First-principles data

LDA on PBEsol geometries gives Pt randomly substituted for Ni in NiAl (space group Pm-3m, no. 221) (6.1 per 100 lattice sites, or 12% of the Ni sites) an electronic density of states at the Fermi energy, N(E_F) of 0.38 states/(eV atom).